Simulation summary

[r2SCAN+rVV10] GeS2 glass, one CO2 molecule, static, min.-energy site, 1 cell, d(center–nearest atom) = 2.73 Å in pristine glass, min. contact d(O···S) = 2.97 Å (remark: a learned potential made the glass): 7th largest harmonic wavenumber of the guest species with the host immobilized = 110 cm⁻¹, 8th largest harmonic wavenumber of the guest species with the host immobilized = 90 cm⁻¹, 9th largest harmonic wavenumber of the guest species with the host immobilized = 80 cm⁻¹